Task: estimate the LAK on r2SCAN geometries result for a Zn atom (bonded to 4 O; 2.60 Å from the defect) at interstitial H (charge -1; as H on metal; nearest metals Zn at 1.6 Å, Zn at 1.8 Å, Zn at 2.6 Å, Ga at 2.9 Å and Ga at 3.4 Å) in amorphous In-Ga-Zn oxide (In:Ga:Zn = 1:3:6) (remark: such values missed their lab check; a learned potential made the glass; usually not the lowest form at this charge; includes a lasting rearrangement of the glass; the sign means little, as η is near 1).
Answer: ⁶⁷Zn NMR quadrupolar coupling parameter C_Q 35.6 MHz

Q: What does r2SCAN+rVV10 give for the reaction Zn-O + H2S → Zn-SH + H-O of one molecule with one Zn-O bond in a-InGaZnO4 (at one 2 Å bond picked for a low transition state, with the attacked Zn bonded to 4 O, and the leaving O to 1 Ga, 2 Zn and 1 In at angles of 111°, 120° and 122° to the bond) (remark: this method missed its lab check on reaction energies; a learned potential made the glass; other bonds change too; the search is unsure in glasses with a metal; the molecule falls apart with next to no barrier)?
A: The Gibbs free energy of reaction at 25 °C with each gas at 1 bar is 0.92 eV, the Gibbs free energy of reaction at 400 °C with each gas at 1 bar is 1.61 eV and the Gibbs free energy of reaction at 900 °C with each gas at 1 bar is 2.49 eV.

Task: estimate the result of a mean-field microkinetic model on rev-vdW-DF2 (worse than guessing on published processes) for Ru growth on Ru(10-11) by thermal ALD with alternating pulses of Ru(acac)2(CO)2 and H2O (doses: 10 Pa for 2 s then 100 Pa for 10 s, with 5 s purges, acac: acetylacetonate) (remark: this model missed its lab check; the precursor already loosens a ligand as it lands; the model has no sink for the precursor's carbon, so any that stays limits growth; no sign that the precursor is stable; rests on which adsorbates are assumed to crowd each other; the precursor may go on decomposing, so the real window may end far lower; the film may be impure).
Answer: highest temperature of the ALD window, scanned from 50 to 400 °C 400 °C

Q: What does r2SCAN on r2SCAN+rVV10 geometries give for an O atom (in C3H7O; bonded to C, and to Ti of the surface) of the adsorbed product of the step Ti(OiPr)4 → Ti(OiPr)3* + OiPr* on TiO2(101) (anatase, clean surface) (areal coverage of 0.86 per square nanometer) (remark: the product may have lower forms)?
A: The ground-state partial charge on O from Bader analysis is -1.09 e, the Bader atomic charge q(O) in the core-hole final state, hole charge counted is -0.69 e and the Bader electron gain ΔN of the adsorbate in response to core ionization (overestimates the transferred charge) is 0.34.